DyPd4P2 (space group P42/mnm, #136) by DFT-r2SCAN => crystallographic density D_x 9.70 g/cm³, energy above the lowest-energy combination of other phases 19 meV per atom, DOS(E_F) 0.65 per eV per atom
Na4CrO5 (space group I4, #79) by r2SCAN+U => crystallographic density D_x 3.13 g/cm³, energy above the lowest-energy combination of other phases 40 meV per atom
MgCd3S4 (space group P-43m) by DFT-r2SCAN => crystallographic density D_x 4.11 g/cm³, energy above the lowest-energy combination of other phases 11 meV per atom
VWO4 (space group Pbcn, #60) by DFT-r2SCAN => crystallographic density D_x 7.87 g/cm³, energy above the lowest-energy combination of other phases 37 meV per atom, cohesive energy E_c 6.41 eV/atom, DOS(E_F) 0.32 per eV per atom
Ag2TeSe3 (space group Cc, #9) by r2SCAN+rVV10 => crystallographic density D_x 7.06 g/cm³, energy above the lowest-energy combination of other phases 4 meV per atom, cohesive energy E_c 2.90 eV/atom, DOS(E_F) 0.06 per eV per atom
L12 CrPt3 (space group Pm-3m, #221) by DFT-r2SCAN => crystallographic density D_x 17.84 g/cm³, energy above the lowest-energy combination of other phases -9 meV per atom, cohesive energy E_c 5.45 eV/atom, DOS(E_F) 1.25 per eV per atom
Mn2RuGe (space group F-43m, #216) by DFT-r2SCAN => crystallographic density D_x 8.71 g/cm³, energy above the lowest-energy combination of other phases 35 meV per atom, cohesive energy E_c 4.38 eV/atom, DOS(E_F) 0.64 per eV per atom
La2O2(O2) (space group C2/m, #12) by DFT-r2SCAN => crystallographic density D_x 6.10 g/cm³, energy above the lowest-energy combination of other phases -67 meV per atom, cohesive energy E_c 6.35 eV/atom
AgSbTe (space group C2/m, #12) by rev-vdW-DF2 => crystallographic density D_x 6.50 g/cm³, energy above the lowest-energy combination of other phases 130 meV per atom, DOS(E_F) 0.17 per eV per atom
Y5Ir2O12 (space group C2/m, #12) by r2SCAN+rVV10 => crystallographic density D_x 6.80 g/cm³, energy above the lowest-energy combination of other phases 13 meV per atom, cohesive energy E_c 6.66 eV/atom
ZrFeSb (space group F-43m) by DFT-r2SCAN => crystallographic density D_x 7.60 g/cm³, energy above the lowest-energy combination of other phases 117 meV per atom, cohesive energy E_c 4.73 eV/atom, DOS(E_F) 0.38 per eV per atom
YGe3 (space group Cmcm) by DFT-PBEsol => crystallographic density D_x 6.36 g/cm³, energy above the lowest-energy combination of other phases -2 meV per atom, DOS(E_F) 0.30 per eV per atom
Y2(CN2)3 (space group R-3c) by r2SCAN+rVV10 => crystallographic density D_x 2.80 g/cm³, energy above the lowest-energy combination of other phases 31 meV per atom, cohesive energy E_c 6.45 eV/atom
Sb3Se4 (space group R-3m) by r2SCAN+rVV10 => crystallographic density D_x 5.97 g/cm³, energy above the lowest-energy combination of other phases 103 meV per atom, cohesive energy E_c 2.91 eV/atom, DOS(E_F) 0.42 per eV per atom
Gd2InGe2 (space group P4/mbm) by DFT-r2SCAN => crystallographic density D_x 8.18 g/cm³, energy above the lowest-energy combination of other phases -13 meV per atom, cohesive energy E_c 4.42 eV/atom, DOS(E_F) 0.50 per eV per atom
Hf4AlP (space group I422, #97) by r2SCAN+rVV10 => crystallographic density D_x 11.49 g/cm³, energy above the lowest-energy combination of other phases -16 meV per atom, cohesive energy E_c 6.44 eV/atom, DOS(E_F) 0.33 per eV per atom
monoclinic Ga2Se3 by r2SCAN+rVV10 => crystallographic density D_x 5.08 g/cm³, energy above the lowest-energy combination of other phases -24 meV per atom, cohesive energy E_c 3.53 eV/atom [measured: Ga2Se3 (phase not stated): cohesive energy 3.37 eV per atom (heats of formation)]
rock-salt ScBi (space group Fm-3m) by DFT-r2SCAN => crystallographic density D_x 7.77 g/cm³, energy above the lowest-energy combination of other phases 9 meV per atom, cohesive energy E_c 3.99 eV/atom, DOS(E_F) 0.15 per eV per atom
La2Si3O9 (space group P63/m, #176) by DFT-r2SCAN => crystallographic density D_x 4.16 g/cm³, energy above the lowest-energy combination of other phases 42 meV per atom, cohesive energy E_c 6.72 eV/atom
TiMnFe4 (space group P-3m1, #164) by DFT-r2SCAN => crystallographic density D_x 7.14 g/cm³, energy above the lowest-energy combination of other phases 88 meV per atom, cohesive energy E_c 4.46 eV/atom, DOS(E_F) 0.76 per eV per atom
EuNiSi3 (space group I4mm) by DFT-r2SCAN => crystallographic density D_x 6.02 g/cm³, energy above the lowest-energy combination of other phases -17 meV per atom, cohesive energy E_c 4.74 eV/atom, DOS(E_F) 0.40 per eV per atom
Ca12Fe4Al4Zr7GeSi4O48 (space group P1) by r2SCAN+U => crystallographic density D_x 4.10 g/cm³, energy above the lowest-energy combination of other phases 9 meV per atom
BaAg2SiS4 (space group I222, #23) by DFT-r2SCAN => crystallographic density D_x 4.56 g/cm³, energy above the lowest-energy combination of other phases -26 meV per atom, cohesive energy E_c 4.10 eV/atom
ZnGa (space group Cmcm, #63) by DFT-r2SCAN => crystallographic density D_x 7.01 g/cm³, energy above the lowest-energy combination of other phases 50 meV per atom, cohesive energy E_c 2.10 eV/atom, DOS(E_F) 0.27 per eV per atom
ScIrSb (space group Pnma, #62) by DFT-r2SCAN => crystallographic density D_x 10.24 g/cm³, energy above the lowest-energy combination of other phases 90 meV per atom, cohesive energy E_c 5.43 eV/atom, DOS(E_F) 0.42 per eV per atom
CaAg2Zn9 (space group I41/amd, #141) by DFT-r2SCAN => crystallographic density D_x 7.15 g/cm³, energy above the lowest-energy combination of other phases 30 meV per atom, cohesive energy E_c 1.92 eV/atom, DOS(E_F) 0.30 per eV per atom
YInTe2 (space group R3m, #160) by r2SCAN+rVV10 => crystallographic density D_x 5.66 g/cm³, energy above the lowest-energy combination of other phases 43 meV per atom, cohesive energy E_c 4.12 eV/atom
Cu8AlSi2 (space group Immm, #71) by DFT-r2SCAN => crystallographic density D_x 7.28 g/cm³, energy above the lowest-energy combination of other phases 41 meV per atom, cohesive energy E_c 4.09 eV/atom, DOS(E_F) 0.24 per eV per atom
SrTa2O6 (space group Pbam, #55) by DFT-r2SCAN => crystallographic density D_x 7.54 g/cm³, cohesive energy E_c 7.13 eV/atom
Bi8ZrAs7S24 (space group P1) by r2SCAN+rVV10 => crystallographic density D_x 5.26 g/cm³, energy above the lowest-energy combination of other phases 80 meV per atom, cohesive energy E_c 3.40 eV/atom, DOS(E_F) 0.14 per eV per atom
tetradymite-type Bi2Te2Se (space group R-3m, #166) by rev-vdW-DF2 => crystallographic density D_x 7.59 g/cm³, energy above the lowest-energy combination of other phases -10 meV per atom [measured: density 8.08 g/cm³ (kawazulite, calculated from X-ray cell)]
As3Te2Se (space group P-3m1, #164) by r2SCAN+D4 => crystallographic density D_x 6.07 g/cm³, DOS(E_F) 0.042 per eV per atom